Crystal & Symmetry & Functional & Net magnetic moment [μB/atom] \\
\hline
AgAlO₆Ti₂ & P-3m1 & r2SCAN meta-GGA & 0.00 \\